First-principles data

Crystal	Space group	System	Method	Remark	Isotropic hyperfine interaction with the oxygen-17 nucleus [MHz]	Anisotropic ¹⁷O hyperfine coupling constant b (A∥ = a + 2b) [MHz]	Nuclear quadrupole coupling constant of ¹⁷O [MHz]	η	Voronoi spin population of the atom [electrons]	s-orbital spin population in the atom's PAW sphere [electrons]
monoclinic ZrO2	P21/c	Pt on Zr's site, charge +2, spin 1, about C1 symmetry, nucleus: O with 1 Pt at 1.93 Å and 2 Zr at 2.12 to 2.20 Å, 2.66 Å from the atom with the most spin	hybrid DFT (HSE06)	a lower, rearranged state exists	-4.58	-9.25	-8.11	0.59	0.107	0.002